Computed values

| Formula | System | Functional | Remark | Area-normalised count of contacts from film zirconium to electrode ruthenium [per nm²] | Shortest Zr(film)–Ru(electrode) distance [Å] | Average Zr(film)–Ru(electrode) contact distance [Å] |
|---|---|---|---|---|---|---|
| a shorted capacitor of polar (Pca21) Hf0.5Zr0.5O2 (001) between O-ended RuO2(100) electrodes | 8 cation planes thick, ordered alloy, rutile RuO2 strained to fit the film, abrupt single-domain model, polarization counted from cubic fluorite, with 1/2 O removed and 1/2 F added for each outermost cation at its top interface, polarized away from the top interface, at the interface that the polarization points toward | r2SCAN+rVV10 | not checked against measurements; the film reconstructed here | 7.6 | 2.93 | 3.22 |